We ran HSE06 on the Sn–Ca complex (Sn_Ga–Ca_Ga) in wurtzite gallium(III) nitride (space group P6_3mc, No. 186) (charge +1, spin 1/2, about C1 symmetry, nucleus: Ga with 4 N at 1.92 to 1.95 Å, 1.95 Å from the atom with the most spin) (remark: the isotropic part lacks core polarization) and found that its Fermi contact term for ⁶⁹Ga is -97.9 MHz and its b(⁶⁹Ga) (axial hf term, A∥ = a + 2b) is 1.28 MHz.